Simulation summary

r²SCAN run on NaGdSe2 (sodium gadolinium selenide) [R-3m, no. 166], -2.4% isotropic strain within the (0001) plane finished: lowest optical-branch frequency at the BZ center (negative for an imaginary mode) = 111.9 1/cm
r²SCAN run on BaPtTeO6 [P312] finished: lowest optical-branch frequency at the BZ center (negative for an imaginary mode) = 90.24 1/cm, relative permittivity εr (electronic contribution, averaged over directions) = 4.023, directionally averaged long-wavelength refractive index = 2.006, ne − no = -0.337
HSE run on Ti5Cu [Cmmm] finished: lowest optical-branch frequency at the BZ center (negative for an imaginary mode) = 113.3 1/cm
PET-OMat-S (machine-learned potential) run on intermetallic WMn2Pt [P4/mmm, no. 123], uniaxial strain ∥ [110]: -0.8% finished: lowest optical-branch frequency at the BZ center (negative for an imaginary mode) = 103.0 1/cm